Within r²SCAN, BaAg3Cd2 (P6/mmm, no. 191) is found to have a reflectance at a wavelength of 450 nm of 61 %, a reflectance at a wavelength of 550 nm of 64 %, a reflectance at a wavelength of 633 nm of 75 % and a reflectance at a wavelength of 650 nm of 76 %.
Li7Sn2 (Cmmm, no. 65) was studied in r²SCAN, where its reflectance at a wavelength of 450 nm equals 48 %, its reflectance at a wavelength of 550 nm equals 53 %, its reflectance at a wavelength of 633 nm equals 51 % and its reflectance at a wavelength of 650 nm equals 51 %.
Within r²SCAN, NiRuGe (Cm) is found to have a reflectance at a wavelength of 450 nm of 52 %, a reflectance at a wavelength of 550 nm of 57 %, a reflectance at a wavelength of 633 nm of 59 % and a reflectance at a wavelength of 650 nm of 59 %.
ZrCuP (I4/mmm) was studied in r²SCAN, where its reflectance at a wavelength of 450 nm equals 45 %, its reflectance at a wavelength of 550 nm equals 48 %, its reflectance at a wavelength of 633 nm equals 45 % and its reflectance at a wavelength of 650 nm equals 45 %.
Ba3Ag2Zn2 (Immm) was studied in r²SCAN, where its reflectance at a wavelength of 450 nm equals 56 %, its reflectance at a wavelength of 550 nm equals 66 %, its reflectance at a wavelength of 633 nm equals 65 % and its reflectance at a wavelength of 650 nm equals 67 %.
ZnGaAl5 (P4/mmm) was studied in r²SCAN, where its reflectance at a wavelength of 450 nm equals 86 %, its reflectance at a wavelength of 550 nm equals 84 %, its reflectance at a wavelength of 633 nm equals 81 % and its reflectance at a wavelength of 650 nm equals 81 %.
CaPdCd2 (Pnma, no. 62) was studied in r²SCAN, where its reflectance at a wavelength of 450 nm equals 49 %, its reflectance at a wavelength of 550 nm equals 63 %, its reflectance at a wavelength of 633 nm equals 69 % and its reflectance at a wavelength of 650 nm equals 69 %.
YGa4 (P2_1/m, no. 11) was studied in r²SCAN, where its reflectance at a wavelength of 450 nm equals 62 %, its reflectance at a wavelength of 550 nm equals 59 %, its reflectance at a wavelength of 633 nm equals 59 % and its reflectance at a wavelength of 650 nm equals 59 %.
Ag6ZnGa (P-1, no. 2) was studied in r²SCAN, where its reflectance at a wavelength of 450 nm equals 71 %, its reflectance at a wavelength of 550 nm equals 79 %, its reflectance at a wavelength of 633 nm equals 82 % and its reflectance at a wavelength of 650 nm equals 83 %.
Mg2HfZrRh4 (P4/mmm, no. 123) was studied in r²SCAN, where its reflectance at a wavelength of 450 nm equals 43 %, its reflectance at a wavelength of 550 nm equals 38 %, its reflectance at a wavelength of 633 nm equals 51 % and its reflectance at a wavelength of 650 nm equals 57 %.
Ba2Cu6P5 (I4/mmm, no. 139) was studied in r²SCAN, where its reflectance at a wavelength of 450 nm equals 21 %, its reflectance at a wavelength of 550 nm equals 28 %, its reflectance at a wavelength of 633 nm equals 38 % and its reflectance at a wavelength of 650 nm equals 38 %.
Hf5TiC6 (C2/m, no. 12) was studied in r²SCAN, where its reflectance at a wavelength of 450 nm equals 39 %, its reflectance at a wavelength of 550 nm equals 43 %, its reflectance at a wavelength of 633 nm equals 45 % and its reflectance at a wavelength of 650 nm equals 46 %.
Within r²SCAN, TiCuZn (P-62m, no. 189) is found to have a reflectance at a wavelength of 450 nm of 53 %, a reflectance at a wavelength of 550 nm of 58 %, a reflectance at a wavelength of 633 nm of 60 % and a reflectance at a wavelength of 650 nm of 60 %.
Within r2SCAN+U, Sr2FeHfO6 (P4/mmm, no. 123) is found to have a reflectance at a wavelength of 450 nm of 21 %, a reflectance at a wavelength of 550 nm of 15 %, a reflectance at a wavelength of 633 nm of 14 % and a reflectance at a wavelength of 650 nm of 15 %.
PbMn7O12 (Im-3, no. 204) was studied in r2SCAN+U, where its reflectance at a wavelength of 450 nm equals 14 %, its reflectance at a wavelength of 550 nm equals 18 %, its reflectance at a wavelength of 633 nm equals 19 % and its reflectance at a wavelength of 650 nm equals 18 %.
Within r²SCAN, Sr3Pd7Au2 (R-3m, no. 166) is found to have a reflectance at a wavelength of 450 nm of 49 %, a reflectance at a wavelength of 550 nm of 56 %, a reflectance at a wavelength of 633 nm of 58 % and a reflectance at a wavelength of 650 nm of 58 %.
MgNb5O8 (P4/m, no. 83) was studied in r²SCAN, where its reflectance at a wavelength of 450 nm equals 40 %, its reflectance at a wavelength of 550 nm equals 41 %, its reflectance at a wavelength of 633 nm equals 35 % and its reflectance at a wavelength of 650 nm equals 35 %.
BaNiSn2Ge (I4mm, no. 107) was studied in r²SCAN, where its reflectance at a wavelength of 450 nm equals 54 %, its reflectance at a wavelength of 550 nm equals 57 %, its reflectance at a wavelength of 633 nm equals 59 % and its reflectance at a wavelength of 650 nm equals 59 %.
Rh4SnGe3 (Pm) was studied in r²SCAN, where its reflectance at a wavelength of 450 nm equals 47 %, its reflectance at a wavelength of 550 nm equals 52 %, its reflectance at a wavelength of 633 nm equals 51 % and its reflectance at a wavelength of 650 nm equals 51 %.
Within r²SCAN, La4PdAl12 (Im-3m, no. 229) is found to have a reflectance at a wavelength of 450 nm of 61 %, a reflectance at a wavelength of 550 nm of 63 %, a reflectance at a wavelength of 633 nm of 60 % and a reflectance at a wavelength of 650 nm of 60 %.
Within r²SCAN, Zr4Rh3Au (Imm2, no. 44) is found to have a reflectance at a wavelength of 450 nm of 48 %, a reflectance at a wavelength of 550 nm of 53 %, a reflectance at a wavelength of 633 nm of 55 % and a reflectance at a wavelength of 650 nm of 55 %.
Ag5In (Cmmm) was studied in r²SCAN, where its reflectance at a wavelength of 450 nm equals 69 %, its reflectance at a wavelength of 550 nm equals 80 %, its reflectance at a wavelength of 633 nm equals 88 % and its reflectance at a wavelength of 650 nm equals 89 %.
tantalum triselenide (TaSe3) (P2_1/m, no. 11) was studied in r2SCAN+rVV10, where its reflectance at a wavelength of 450 nm equals 29 %, its reflectance at a wavelength of 550 nm equals 35 %, its reflectance at a wavelength of 633 nm equals 40 % and its reflectance at a wavelength of 650 nm equals 41 %.
NbW5Mo4 (P4/mmm, no. 123) was studied in r²SCAN, where its reflectance at a wavelength of 450 nm equals 55 %, its reflectance at a wavelength of 550 nm equals 56 %, its reflectance at a wavelength of 633 nm equals 59 % and its reflectance at a wavelength of 650 nm equals 59 %.